Calculated properties

With r2SCAN, we obtain for PbCu5O6 [Imma] a largest atomic magnetic moment of 0.57 Bohr magnetons, a magnetization of 0.00 T and a lowest energy among non-FM spin configurations, referenced to FM of -55 meV per magnetic atom. Calculations on tetragonal Pt3Ni [I4/mmm, no. 139] with PBEsol yield a largest atomic magnetic moment of 0.55 Bohr magnetons, a magnetization of 0.22 T, an abs(P(EF)) of 29 % and a lowest energy among non-FM spin configurations, referenced to FM of 10 meV per magnetic atom. With r2SCAN, we obtain for monoclinic Ga3PdGd6 [C2/m, no. 12] a largest atomic magnetic moment of 7.68 Bohr magnetons, a magnetization of 2.26 T, an abs(P(EF)) of 32 % and a lowest energy among non-FM spin configurations, referenced to FM of 41 meV per magnetic atom. With r²SCAN+U+rVV10, we obtain for orthorhombic FeMn2O3F [Ima2, no. 46] a largest atomic magnetic moment of 4.16 Bohr magnetons, a magnetization of 0.00 T and a lowest energy among non-FM spin configurations, referenced to FM of -134 meV per magnetic atom.